According to HSE06, Co5Cu2 in C2/m (remark: doubtful) has an E_form of -0.07 eV atom⁻¹. At the r2SCAN level, ordered CdS₀.₆Te₀.₄ in R3m, #160 shows an E_form of -0.67 eV atom⁻¹. According to MACE-MPA-0 (machine-learned potential), a neutral Si vacancy (next to 3 C and 1 Ge) in Ge5Si5C2 in P3m1 (36-atom cell, from the pure elements) has an energy of formation of 0.83 eV. According to SCAN, ScInCr₂O₈ in P3̄m1, #164 has a median optical transition energy E_med of 5.278 eV. At the HSE06 level, Sn substituting for S in stannite Cu2ZnGeS4 in I-42m (1 in 16) (remark: doubtful: it includes the strain energy of another functional's geometry) shows a ΔE_sub of 3.15 eV. According to LDA, ordered In₀.₂Ga₀.₂Al₀.₆P in R3m, #160 has an electron effective mass of 0.35 m0. According to r2SCAN, aluminum in I4/mmm, #139 has a mean density of states in a window of roughly ±0.2 eV centred on EF of 0.370 states/eV per atom and an average Fermi velocity of 15.20 10⁵ m/s. At the HSE06 level, LaCu₂InO₄ in P3̄m1, #164 shows a cell parameter a of 3.596 angstrom and a c lattice constant of 11.44 angstrom. At the LDA level, the (100) surface of BeZnGe2As4 in I-4 (13.8 Å film) shows a conduction band minimum below the vacuum level of 4.50 eV. According to PBEsol, ordered Sn₀.₄Ge₀.₆S₀.₂Te₀.₈ in Cm, #8 has a crystallographic density Dx of 6.230 g/cc and an average bond length from Te to its 3 closest atoms of 2.902 angstrom. According to r2SCAN, WMoCrC₃ in Amm2, #38 has a K0 of 366 GPa. According to PBEsol, the (010) NbCuSn surface in Pnma, #62 (5.8-Å-thick slab) has a mean density of states in a window of roughly ±0.2 eV centred on EF of 0.712 states/eV per atom. At the r2SCAN level, Ta2Ti3WMo10 in Pmmm shows a mean density of states in a window of roughly ±0.4 eV centred on EF of 0.813 states/eV per atom and an energy of mixing ΔE_mix (reference states: TaW₂Mo₅ and TaTi₂Mo₅, both in space group P42/mmc) of -26.63 meV per atom. According to HSE06, a Mn substitutional on Ta (MnTa) in TaIrSi in Pnma, #62 (1 in every 8 substituted) has a ΔE_sub of 1.40 eV. At the r2SCAN+rVV10 level, molybdenum difluoride dioxide in Cmcm, #63 shows a calculated band-gap energy of 3.27 eV. At the r2SCAN level, neutral Ga on the Zn site (GaZn) in ZnGaNO in Pmc2₁, #26 (32-atom supercell) shows an average displacement of first-nearest-neighbor atoms away from the defect site of -0.088 angstrom and a largest displacement of a host atom of 0.098 angstrom. At the WC level, La2Pt3Sn in P63/mmc shows a mean density of states in a window of roughly ±0.4 eV centred on EF of 0.706 states/eV per atom. According to HSE06, an O substitutional on N (ON) (site 4 of 6) in HfZr₄MoN₆ in P3m1, #156 (1 in every 24 substituted) has a mean density of states in a window of roughly ±0.4 eV centred on EF of 0.323 states/eV per atom. At the HSE06 level, the (101) surface of Hf5Fe4Al in P4/mmm (12.2 Å film) (remark: doubtful) shows a WF of 3.88 eV. At the PBEsol level, the (101) Ta₄IrCo surface in P4/mcc, #124 (9.8-Å-thick slab) shows a specific surface energy of 2.91 J/m2. At the HSE06 level, MgZn₂N₂ in P3̄m1, #164 shows a calculated band-gap energy of 1.46 eV. At the vdW-DF3-opt2 level, the (100) RbCaSb surface in P4/nmm, #129 (10.7-Å-thick slab) (remark: doubtful: it includes the strain energy of another functional's geometry) shows a specific surface energy of 0.49 J/m2. At the r2SCAN level, ScZr₈ in I4/mmm, #139 shows a mean density of states in a window of roughly ±0.2 eV centred on EF of 1.480 states/eV per atom. According to rVV10, VTe2H in R3m has a directionally averaged hole effective mass (harmonic mean) of 0.468 m0, a Hill shear modulus of 21.31 GPa, an E_Hill of 54.84 GPa, a second-order elastic constant C11 of 121.5 GPa and a second-order elastic constant C12 of 47.89 GPa.